We ran r2SCAN+rVV10 for the defects, against the other code's G0W0 band edges on γ-In2S3 (space group P-3m1) and found that its n-type pinning energy below the G0W0 conduction band minimum is -0.40 eV.